Compound  System  Functional  Remark  O 1s binding energy minus that of O bonded to O in gaseous O$_3$ [eV]
α-cristobalite SiO2(101) with 4.9 single silanols per nm²  O atom (in C4H10AlO3; bonded to O and C; accepting an H bond from O) of the adsorbed product of the step O-AlEt2* + O3 → O-AlEt(CH2CH2-OOOH)* (earlier: AlEt3 monomer binds at O-H and loses Et as C2H6), coverage 0.61 per nm²  PBEsol ΔSCF on r2SCAN+rVV10 geometries  not checked against measurements; the product may have lower forms; less sure, as electrons probably drifted into a level that the hole pulls down  -2.92